First-principles data

amorphous gallium-zinc oxide (2:1 Ga:Zn), O atom (bonded to 2 Ga and 1 Zn; 2.89 Å from the defect) at interstitial H (charge +1; as a hydroxyl; nearest metals Ga at 2.5 Å, Zn at 2.6 Å, Ga at 3.2 Å, Zn at 3.3 Å and Ga at 3.3 Å) by r²SCAN (remark: not checked against measurements; a learned potential made the glass; includes a lasting rearrangement of the glass; without the cell's charged background, about 0.2 eV higher per unit of positive charge; with the core hole its sign may differ) → O 1s BE shift (initial state only) vs. mean O BE of the defect-free film -0.17 eV, initial-state O 1s core-level binding energy shift relative to the same atom in the defect-free structure -0.01 eV
3C-SiC, Na substitutional on C (Na(C)), charge +3, Na relaxed off the site by r2SCAN + T-matrix (remark: not checked against measurements; the defect's scattering is probably a little low; a charged defect's resonance can depend on the cell's size; rough, as an atom is too loosely held to be harmonic) → lowest phonon resonance frequency (sharp or broad resonance) in the scattering phase shifts 1.9 THz
monoclinic HfO2, Sc–Mg defect pair (Sc(Hf)–Mg(Hf)), charge 0, spin 1/2, about C1 symmetry, nucleus: Hf with 7 O at 2.03 to 2.30 Å, 2.3 Å from the atom with the most spin by r2SCAN on HSE06 geometries → N↑ − N↓ in the atom's Voronoi cell -0.001 electrons
adsorbate-free Ge(100) with buckled Ge-Ge dimers in a p(2×2) arrangement, surface Ge atom (bonded to 2 Ge, and to O of the adsorbate; 0.2 Å above the adsorbate-free surface's top heavy atom) beside adsorbed atomic O, coverage 0.78 per nm² by r2SCAN on r2SCAN+rVV10 geometries (remark: a bond of the surface opens) → net Bader charge of the germanium atom in the ground state 0.68 e, Bader charge of Ge with the core hole (hole charge included) 0.64 e
amorphous In-Ga oxide (In:Ga = 1:5), O atom (bonded to 3 Ga; 2.75 Å from the defect) (the higher in coupling of 2 such) at an O vacancy with one H 3.2 Å away (charge -1; as H on metal; the missing O was bonded to 3 Ga; the metals nearest to the vacant site are Ga at 1.6 Å, In at 1.8 Å, Ga at 2.1 Å, Ga at 3.1 Å and Ga at 3.4 Å) by LAK on r2SCAN geometries (remark: such values missed their lab check; a learned potential made the glass; metals trap two of the electrons, and in HSE06 such forms are almost never as stable as charge +1) → oxygen-17 quadrupolar coupling C_Q 5.78 MHz
amorphous multicomponent oxide with In, Ga and Zn cations in a mole ratio of 1:3:6, Ga atom (with a share of the trapped electrons; neighbours O at 1.94, 1.94 and 2.08 Å; nearest metal Ga at 2.37 Å; 0.96 Å from the defect) at an O vacancy (charge 0; the missing O was bonded to 2 Ga and 1 Zn; nearest metals Ga at 1.0 Å, Ga at 2.0 Å, Zn at 2.4 Å, Zn at 3.1 Å and Zn at 3.6 Å) by HSE06 ΔSCF on r2SCAN geometries (remark: not checked against measurements; a learned potential made the glass) → Ga 2p core-level shift (CLS) from the mean Ga binding energy in the pristine film 0.07 eV
wurtzite ZnO, Co substitutional on Zn (Co(Zn)), neutral, 3 unpaired electrons, 1e20 defects/cm³, 300 K, relaxation-time approximation by PBEsol (partly with r2SCAN force constants) + T-matrix and Boltzmann transport (remark: the same calculation in r2SCAN missed its lab check; leaves out scattering by the defect's spin or reorientation; the change in the bonds probably reaches beyond the atoms calculated; sensitive to a small gap between the defect's levels) → frequency below which phonons carry 50% of the heat 2.1 THz, phonon mean-free-path threshold below which 50% of heat conduction occurs 130 nm
NiAl [Pm-3m], Ca migration by the vacancy mechanism, on Al's site, paired with a vacancy of Al by r²SCAN (remark: not checked against measurements; activation energies built on it missed their lab check) → migration energy for three-dimensional diffusion 2.48 eV, E_saddle,max (solute hops) − E_min (solute–vacancy pair) 2.48 eV
V_O + 2H defect close to the Al2O3/GaN(0001) interface, 0.8 Å into the amorphous Al2O3 from interface 1, the Ga face, (0001), of GaN against Al2O3 by HISS (remark: one site in one model; shallow levels aren't counted; the passivant doesn't stay bonded at the defect; a nearby site is lower; a lower state of another sort isn't counted) → lowest-energy charge state with the Fermi level at the GaN valence band edge 4 e, most stable defect charge when the Fermi energy is at the bottom of the GaN conduction band 0.00 e
bare GaN(10-10), ordered monolayer of the carboxylic acid C12H24O2 (R-COOH → RCOO* + H*, R = undecyl, H* on a surface anion), 4.06 molecules per nm², 2 per cell by rev-vdW-DF2 (remark: this kind of calculation missed its lab check; such changes were mostly too negative) → work function shift ΔΦ on coating (vacuum-level step, excluding band bending) -0.84 eV
gaseous Si(OMe)3(OEt), name: ethoxytrimethoxysilane by binary-encounter-Bethe (BEB) theory on G0W0 levels//ωB97X-D3(BJ) (remark: not checked against measurements) → total EI cross section (100 eV) 24.1 Å², total EI cross section (200 eV) 19.7 Å², total EI cross section (500 eV) 11.8 Å², total EI cross section (1000 eV) 7.24 Å²
NbSi2 [P6_222], Re diffusion by exchange with a vacancy, on Nb's site, paired with a vacancy of Nb, rich limits set by the pure elements or spontaneous vacancies, ignoring other compounds by PBEsol on r2SCAN geometries (remark: the same calculation in r2SCAN missed its lab check; diffusion in real samples may be far faster) → activation energy of diffusion with equilibrium vacancies, Nb-rich 8.80 eV, activation energy of diffusion with equilibrium vacancies, Si-rich 6.82 eV
amorphous gallium-zinc oxide (1:1 Ga:Zn), O atom (neighbours Ga at 1.82 Å (which has 4 O), Zn at 1.91 Å (4 O), Zn at 2.04 Å (4 O)), defect-free, quenched sample 7 by r²SCAN (remark: not checked against measurements; a learned potential made the glass) → O 1s BE shift (initial state only) vs. mean O BE of the defect-free film -0.46 eV
amorphous indium-gallium oxide (1:1 In:Ga), O atom (bonded to 1 In and 2 Ga; 3.29 Å from the defect) at an O vacancy (charge 0; the missing O was bonded to 1 In and 2 Ga; nearest metals In at 1.5 Å, Ga at 1.8 Å, Ga at 2.5 Å, Ga at 3.0 Å and Ga at 3.6 Å) by r²SCAN (remark: such values missed their lab check; a learned potential made the glass) → oxygen-17 quadrupolar coupling C_Q 6.11 MHz, η_Q 0.14
2H-MoS2 (P63/mmc) with a substitutional Cl_S density of 3.7×10²⁰ cm⁻³ (1% of the S sublattice), bulk layered crystal, periodic array of neutral dopants, at the undoped r2SCAN+rVV10 lattice, site symmetry m, no spin-orbit coupling by r2SCAN on r2SCAN+rVV10 geometries (remark: not checked against measurements; another form is close in energy, and other methods may prefer it) → shift of the lowest majority-spin component of the split CBM relative to the undoped CBM -0.032 eV, majority-spin spectral weight of the lowest CBM sublevel 51 %, doping-induced shift of the second-lowest sublevel of the split conduction band edge (majority spin) 0.015 eV, spectral weight of the second-lowest CBM-derived level (majority spin) 34 %
Cu replacing Si at the NiSi2(111)/TiN(111) coincidence interface (Si-terminated NiSi2, Ti-terminated TiN), most stable site, one solute atom per 0.88 nm², matched at 7:12 surface cells, rotated by 10.9°, TiN strained by -2.8% and -2.8% by r²SCAN (remark: an idealized interface, with no sites tried inside the TiN) → shortest Cu–Ni interatomic distance involving the solute 2.47 Å, shortest Cu–Si interatomic distance involving the solute 2.53 Å, net atomic charge of the Cu solute (Bader) 0.05 e, Voronoi volume V_V of solute Cu 13.6 Å³